Computed values

crystal & symmetry & functional & absorption of a small sphere in water (400 to 700 nm) [μm²/μm³] & absorption of a small sphere in water (700 to 1350 nm) [μm²/μm³] \\
\hline
MgMnRu₂ & P4/mmm, no. 123 & r²SCAN & 13 & 3.7 \\
YMg₉Pd₂ & I4₁/amd, no. 141 & r²SCAN & 20 & 3.4 \\